When a surface Mo atom (bonded to 10 Mo, and to Cl and In of the adsorbate; 0.1 Å above the adsorbate-free surface's top heavy atom) beside reacted InCl3 (split into In (on Mo) and 3 × Cl (on Mo)) on bare Mo(110) (coverage 0.89 per nm²) is calculated with r2SCAN+rVV10 (remark: other products may be lower), the shortest bond length Mo-Mo is 2.64 Å, the longest bond length Mo-Mo is 3.21 Å, the bond length Mo-Cl (to the adsorbate) is 2.51 Å and the bond length Mo-In (to the adsorbate) is 3.15 Å.